Simulation summary

Task: estimate the rev-vdW-DF2 result for CHCCHCC adsorbed on Al/Co-terminated CoAl(110).
Answer: minimum adsorbate–surface C–Co distance 1.84 Å, minimum adsorbate–surface C–Al distance 2.13 Å, length of the longest C-C bond within the adsorbed species 1.44 Å and C–H bond length in the adsorbate 1.10 Å

Task: estimate the r²SCAN+rVV10 result for Ru(η5-C5H5)2 adsorbed on clean Co(0001) (molecular adsorbate, areal density 1.19 nm⁻²) (remark: at best metastable, as a reacted form is lower in r2SCAN+rVV10).
Answer: shortest C-Co bond length between adsorbate and surface 2.67 Å